* (110) tetragonal RuPt8 surface in I4/mmm, 17.6 Å thick layer: r²SCAN density of states within about 0.2 eV of the Fermi level 1.700 states/eV per atom
* (100) orthorhombic Sr2Ni3 surface in Immm, 4.2 Å thick layer: HSE06 (remark: doubtful: it includes the strain energy of another functional's geometry) surface energy 0.83 J/m²
* orthorhombic CoNiSi in Pnma: TM density of states within about 0.4 eV of the Fermi level 0.795 states/eV per atom
* orthorhombic Fe5Ag4Ni in Pmmm: HSE06 (remark: doubtful: it includes the strain energy of another functional's geometry) formation energy 0.26 eV per atom
* triclinic Ba6Al3GaGe2Si2 in P1: MACE-MPA-0 (machine-learned potential) formation energy -0.45 eV per atom
* trigonal Y3Bi2S in P-3m1: PBEsol (remark: without LO-TO splitting) highest zone-center phonon 246 cm⁻¹
* rhombohedral Sc2BiTe in R-3m: r²SCAN lattice constant a 4.213 Å, lattice constant c 20.63 Å, density 6.700 g/cm³, mean distance to the nearest neighbour 2.973 Å, shortest distance between two atoms 2.967 Å
* (001) tetragonal Ba2VO4 surface in I4/mmm, 6.6 Å thick layer: sX-LDA calculated band gap 3.08 eV
* Ba2Fe3CuGa10 in Cm: PBEsol density of states within about 0.4 eV of the Fermi level 0.674 states/eV per atom, spin polarisation near the Fermi level -31.05 %, largest spin moment on one atom 1.161 μB, energy of mixing from BaFe2Ga5 and BaCu2Ga5 in the Immm structure -6.299 meV/atom
* monoclinic CaNi2Ga in C2/m, point defect Na_Ca (20-fold site), 1 of 9 replaced: r²SCAN substitution energy 1.01 eV
* monoclinic Ag5Al7 in Pm, point defect Au_Ag (site 1 of 4), 1 of 10 replaced: PBEsol substitution energy -0.55 eV
* cubic LiCu2Si in Fm-3m: optB88-vdW density of states within about 0.2 eV of the Fermi level 0.218 states/eV per atom, mean Fermi velocity 11.00 10⁵ m/s